Within PBEsol, cubic SrVO3 (uniaxial strain ∥ [110]: +1%) is found to have a ρ_calc of 5.548 g cm⁻³, a mean nearest-neighbour distance of 2.066 Å, a shortest O–neighbor distance in the first coordination shell of 1.903 Å, a longest center-to-vertex distance in the O coordination polyhedron of 1.915 Å and an average lateral strain of -0.258 %. WCo2Cu (I4/mmm) was studied in PBEsol, where its ρ_calc equals 13.12 g cm⁻³, its mean nearest-neighbour distance equals 2.508 Å, its a equals 3.688 Å, its c-axis lattice parameter equals 6.796 Å and its mean distance between the tungsten site and the 12 closest atoms equals 2.541 Å. Li2HgSiSSe3 (Cm) (Cm order with 50% unlike pairs) was studied in HSE06, where its ρ_calc equals 4.521 g cm⁻³, its mean nearest-neighbour distance equals 2.325 Å, its a equals 10.94 Å, its lattice constant b equals 8.310 Å, its c-axis lattice parameter equals 8.269 Å and its β (conventional cell) equals 90.64 degrees. L12 CoPt3 (+1% biaxial strain parallel to (110)) was studied in PBEsol, where its ρ_calc equals 18.86 g cm⁻³, its mean nearest-neighbour distance equals 2.685 Å, its shortest Co–neighbor distance in the first coordination shell equals 2.685 Å, its longest center-to-vertex distance in the Co coordination polyhedron equals 2.733 Å and its εzz (z normal to the (110) plane) equals -0.780 %.